When a Si atom (bonded to 1 O at 1.64 Å, 1 N at 1.74 Å and 2 Si at 2.34 to 2.36 Å; bonded to the added O; 1.2 Å into the Si from the interface) at a regular Si-Si bond with added O (charge 0; 1.1 Å into the Si from the interface) in a stack of nitrided SiO2 on Si(001) is calculated with r2SCAN ΔSCF on HSE06 geometries (remark: atoms' shifts narrowly missed their lab check; one small model of the interface; the frozen core made Si's shifts 12% too large in test molecules), the Si 2p chemical shift relative to the same atom in the absence of the defect is 0.65 eV.